Mn2GaC (space group P63/mmc) by r2SCAN meta-GGA -> calculated density 7.04 g cm⁻³, formation energy with respect to competing phases 14 meV atom⁻¹, E_coh per atom 4.39 eV atom⁻¹, Fermi-level density of states 0.32 per eV per atom
GdRuO4 (space group Pc) by r2SCAN meta-GGA -> calculated density 7.28 g cm⁻³, formation energy with respect to competing phases 61 meV atom⁻¹, E_coh per atom 5.80 eV atom⁻¹
MgNb2Si (space group P42/mmc) by r2SCAN meta-GGA -> calculated density 5.93 g cm⁻³, formation energy with respect to competing phases 383 meV atom⁻¹, E_coh per atom 4.92 eV atom⁻¹, Fermi-level density of states 0.57 per eV per atom
MnGaAs2 (space group I-42d) by r2SCAN meta-GGA -> calculated density 4.93 g cm⁻³, formation energy with respect to competing phases 176 meV atom⁻¹, E_coh per atom 3.23 eV atom⁻¹, Fermi-level density of states 0.21 per eV per atom
HfTiSiO6 (space group #18) by r2SCAN meta-GGA -> calculated density 6.40 g cm⁻³, formation energy with respect to competing phases 102 meV atom⁻¹, E_coh per atom 6.95 eV atom⁻¹
MgAl4V3O4(BO3)4 (space group Pm) by r²SCAN+U -> calculated density 3.79 g cm⁻³, formation energy with respect to competing phases 34 meV atom⁻¹
CaCu4Sn (space group #216) by r2SCAN meta-GGA -> calculated density 7.40 g cm⁻³, formation energy with respect to competing phases 43 meV atom⁻¹, E_coh per atom 3.69 eV atom⁻¹, Fermi-level density of states 0.03 per eV per atom
CrTiSiO5 (space group #15) by r²SCAN+U -> calculated density 3.84 g cm⁻³
Na2Hg2O2(O2) (space group #2) by r2SCAN meta-GGA -> calculated density 7.10 g cm⁻³, formation energy with respect to competing phases 71 meV atom⁻¹, E_coh per atom 2.59 eV atom⁻¹
HfP2S6 (space group #146) by r²SCAN+rVV10 -> calculated density 3.43 g cm⁻³, E_coh per atom 4.37 eV atom⁻¹
MnZrGeN3 (space group #5) by r2SCAN meta-GGA -> calculated density 5.94 g cm⁻³, formation energy with respect to competing phases 82 meV atom⁻¹, E_coh per atom 5.40 eV atom⁻¹, Fermi-level density of states 0.15 per eV per atom
Sn3VO5 (space group #59) by r2SCAN meta-GGA -> calculated density 5.86 g cm⁻³, formation energy with respect to competing phases 38 meV atom⁻¹, E_coh per atom 4.98 eV atom⁻¹
Al4O5 (space group #147) by r2SCAN meta-GGA -> calculated density 3.73 g cm⁻³, formation energy with respect to competing phases 85 meV atom⁻¹, E_coh per atom 6.15 eV atom⁻¹, Fermi-level density of states 0.04 per eV per atom
NbAsS5 (space group #5) by r²SCAN+rVV10 -> calculated density 3.05 g cm⁻³, formation energy with respect to competing phases 70 meV atom⁻¹, E_coh per atom 4.15 eV atom⁻¹
Bi2B9S9 (space group P-3m1) by r²SCAN+rVV10 -> calculated density 3.88 g cm⁻³, formation energy with respect to competing phases 30 meV atom⁻¹, E_coh per atom 4.89 eV atom⁻¹
Ta2NiO4Se2 (space group #12) by r²SCAN+rVV10 -> calculated density 7.17 g cm⁻³, formation energy with respect to competing phases 77 meV atom⁻¹, E_coh per atom 6.37 eV atom⁻¹, Fermi-level density of states 0.15 per eV per atom
Ag3RuCl6 (space group #163) by r²SCAN+rVV10 -> calculated density 4.88 g cm⁻³, formation energy with respect to competing phases 31 meV atom⁻¹, E_coh per atom 3.11 eV atom⁻¹
MnFeF5 (space group P-1) by r²SCAN+U -> calculated density 3.74 g cm⁻³, formation energy with respect to competing phases 22 meV atom⁻¹
Sc2Mn3Co (space group #63) by r2SCAN meta-GGA -> calculated density 5.54 g cm⁻³, formation energy with respect to competing phases 33 meV atom⁻¹, E_coh per atom 3.90 eV atom⁻¹, Fermi-level density of states 0.65 per eV per atom
Sc3Ge2 (space group #62) by r2SCAN meta-GGA -> calculated density 4.37 g cm⁻³, formation energy with respect to competing phases 109 meV atom⁻¹, E_coh per atom 4.78 eV atom⁻¹, Fermi-level density of states 0.32 per eV per atom
Sc2Zr (space group #63) by r2SCAN meta-GGA -> calculated density 4.15 g cm⁻³, E_coh per atom 4.57 eV atom⁻¹, Fermi-level density of states 1.242 per eV per atom
HfS2 (space group #166) by r²SCAN+rVV10 -> calculated density 5.87 g cm⁻³, E_coh per atom 6.08 eV atom⁻¹ [experiment: HfS2 (hexagonal, P-3m1): density 6.03 g/cm³ (theoretical density)]
V2CuSn (space group P4/mmm) by r2SCAN meta-GGA -> calculated density 7.71 g cm⁻³, formation energy with respect to competing phases 173 meV atom⁻¹, E_coh per atom 4.08 eV atom⁻¹, Fermi-level density of states 0.44 per eV per atom
Pb5O4 (space group #59) by r²SCAN+rVV10 -> calculated density 9.64 g cm⁻³, formation energy with respect to competing phases 13 meV atom⁻¹, E_coh per atom 4.11 eV atom⁻¹, Fermi-level density of states 0.06 per eV per atom
VRhGa2 (space group #123) by r2SCAN meta-GGA -> calculated density 8.59 g cm⁻³, formation energy with respect to competing phases 37 meV atom⁻¹, E_coh per atom 4.43 eV atom⁻¹, Fermi-level density of states 0.48 per eV per atom
ZnFeO2 (space group Pna21) by r²SCAN+U -> calculated density 5.23 g cm⁻³, formation energy with respect to competing phases 49 meV atom⁻¹
Sr2Y2S5 (space group #11) by r2SCAN meta-GGA -> calculated density 3.68 g cm⁻³, E_coh per atom 5.37 eV atom⁻¹
MoSe (space group #176) by r²SCAN+rVV10 -> calculated density 6.39 g cm⁻³, formation energy with respect to competing phases 94 meV atom⁻¹, E_coh per atom 4.82 eV atom⁻¹, Fermi-level density of states 0.54 per eV per atom
PdSi3 (space group #157) by r2SCAN meta-GGA -> calculated density 4.50 g cm⁻³, formation energy with respect to competing phases 108 meV atom⁻¹, E_coh per atom 4.67 eV atom⁻¹, Fermi-level density of states 0.14 per eV per atom
ZnMo2O5 (space group #2) by r2SCAN meta-GGA -> calculated density 6.16 g cm⁻³, formation energy with respect to competing phases 88 meV atom⁻¹, E_coh per atom 5.30 eV atom⁻¹
Sn3S5 (space group #11) by r²SCAN+rVV10 -> calculated density 4.46 g cm⁻³, formation energy with respect to competing phases 12 meV atom⁻¹, E_coh per atom 3.73 eV atom⁻¹
VNi3P3 (space group #55) by r²SCAN+rVV10 -> calculated density 6.15 g cm⁻³, formation energy with respect to competing phases -13 meV atom⁻¹, E_coh per atom 4.99 eV atom⁻¹, Fermi-level density of states 0.35 per eV per atom